{"formula": "freestanding (100)-oriented HfO2 thin film 6 cation layers thick, cut from the ferroelectric orthorhombic Pca2_1 phase", "case": "P ∥ c, 2 × (O → 2 F) per face, 25 Å² cell", "xc": "r²SCAN+rVV10", "remark": "not checked against measurements", "effective coordination number (ECoN) of cation layer 1, counted from the surface (average of the two surfaces)": 6.6, "effective coordination number (ECoN) of cation layer 2, counted from the surface (average of the two surfaces)": 6.8, "effective coordination number (ECoN) of cation layer 3, counted from the surface (average of the two surfaces)": 6.8}
{"formula": "freestanding (111)-oriented Hf0.5Zr0.5O2 thin film 5 cation layers thick, cut from the ferroelectric orthorhombic Pca2_1 phase", "case": "polarization along the c axis, alternating Hf/Zr layers, coverage of 4 HF per 45 Å² on each surface", "xc": "r²SCAN+rVV10", "remark": "not checked against measurements", "effective CN in cation plane 1, counted from the surface toward which the polarization points": 6.5, "effective CN in cation plane 2, counted from the surface toward which the polarization points": 6.6, "effective CN in cation plane 3, counted from the surface toward which the polarization points": 6.6, "effective CN in cation plane 4, counted from the surface toward which the polarization points": 6.6, "effective CN in cation plane 5, counted from the surface toward which the polarization points": 6.6}
{"formula": "freestanding (110)-oriented monoclinic ZrO2 (P21/c) thin film with a thickness of 8 cation layers", "case": "double-sided HF adsorption, 3 per side per 39 Å² cell", "xc": "r²SCAN+rVV10", "remark": "not checked against measurements", "effective coordination number (ECoN) of cation layer 1, counted from the surface (average of the two surfaces)": 6.4, "effective coordination number (ECoN) of cation layer 2, counted from the surface (average of the two surfaces)": 6.7, "effective coordination number (ECoN) of cation layer 3, counted from the surface (average of the two surfaces)": 6.7, "effective coordination number (ECoN) of cation layer 4, counted from the surface (average of the two surfaces)": 6.7}
{"formula": "free-standing TiO2 in the rutile structure (P42/mnm, (101) slab, thickness = 10 cation layers)", "case": "no adsorbates", "xc": "r²SCAN+rVV10", "remark": "not checked against measurements", "effective coordination number (ECoN) of cation layer 1, counted from the surface (average of the two surfaces)": 4.3, "effective coordination number (ECoN) of cation layer 2, counted from the surface (average of the two surfaces)": 5.8, "effective coordination number (ECoN) of cation layer 3, counted from the surface (average of the two surfaces)": 5.9, "effective coordination number (ECoN) of cation layer 4, counted from the surface (average of the two surfaces)": 6.0, "effective coordination number (ECoN) of cation layer 5, counted from the surface (average of the two surfaces)": 6.0}